Simulation summary

GaInCs2F6 (Fm-3m) was studied in HSE06, where its computed least direct gap equals 5.20 eV.

ZnKSb (P-6m2) was studied in HSE06, where its computed least direct gap equals 1.24 eV, its density equals 3.90 g/cm³ and its energy above competing phases equals 13 meV/atom.

RbF3 (R-3m) was studied in B3LYP, where its computed least direct gap equals 4.77 eV and its density equals 2.32 g/cm³.

Within HSE06, Rb2Pb3O7 (P2/m) is found to have a computed least direct gap of 1.86 eV.